## interstitial O in amorphous InGaZnO4, at a site where it rests at charge 0 as a peroxide ion, with O bonded to In at 2.15 Å, Ga at 2.20 Å, In at 2.30 Å, and O bonded to Ga at 1.95 Å, Zn at 2.13 Å
HISS results
remark: a learned potential made the glass; not checked against measurements, and a related check on crystals missed; a single hole may be bound too weakly; one site in one model; includes a lasting rearrangement of the glass
transition level below conduction band (0/-1): -0.08 eV
transition level below conduction band (-1/-2): 1.96 eV
transition level above valence band (0/-1): 3.37 eV
transition level above valence band (-1/-2): 1.33 eV